Crystal	Symmetry	Theory	Total spin moment (SOC included) [μB per formula unit]
Nb2CoPt9	P4/mmm, tetragonal	r²SCAN	0.38
HfTi3Zn2	P4/mmm, tetragonal	r²SCAN	0.56
LiAmTiO4	P4/nmm, tetragonal	r²SCAN	5.84
La10Bi3Sb3	P-62m	r2SCAN+rVV10	3.39